When YFePt₂ (P6₃/mmc) is calculated with r2SCAN, the site magnetic moment (max.) is 3.36 μ_B, the μ0M is 0.55 T, the magnitude of the spin polarisation of the Fermi-level density of states is 21 % and the energy of the lowest non-ferromagnetic order relative to the ferromagnetic state is 21 meV per magnetic atom.

When Rb₂TcOF₄ (Cmcm) is calculated with r2SCAN, the site magnetic moment (max.) is 1.66 μ_B and the μ0M is 0.23 T.

We ran r²SCAN+U on Ba₂MnRhO₆ (Fm3̄m) and found that its site magnetic moment (max.) is 3.24 μ_B, its μ0M is 0.53 T, its magnitude of the spin polarisation of the Fermi-level density of states is 52 % and its energy of the lowest non-ferromagnetic order relative to the ferromagnetic state is 16 meV per magnetic atom.

We ran r²SCAN+U on Na₄Co₅O₉ (C2/m) and found that its site magnetic moment (max.) is 2.30 μ_B and its magnitude of the spin polarisation of the Fermi-level density of states is 100 %.

When Na4Pb5Mn2Te9 (I4/mmm) is calculated with r2SCAN, the site magnetic moment (max.) is 4.17 μ_B, the μ0M is 0.00 T and the energy of the lowest non-ferromagnetic order relative to the ferromagnetic state is -202 meV per magnetic atom.

We ran r²SCAN+U on Li₅Mn₄O₁₀ (P1) and found that its site magnetic moment (max.) is 3.28 μ_B, its μ0M is 0.00 T and its energy of the lowest non-ferromagnetic order relative to the ferromagnetic state is -8 meV per magnetic atom.

We ran r²SCAN+U on Na2CoF4 (Fd-3m) and found that its site magnetic moment (max.) is 2.55 μ_B, its μ0M is 0.00 T and its energy of the lowest non-ferromagnetic order relative to the ferromagnetic state is -1 meV per magnetic atom.

When Mn₃Ta₆O₁₁ (P3̄m1) is calculated with r²SCAN+U, the site magnetic moment (max.) is 4.23 μ_B, the μ0M is 0.00 T and the energy of the lowest non-ferromagnetic order relative to the ferromagnetic state is -19 meV per magnetic atom.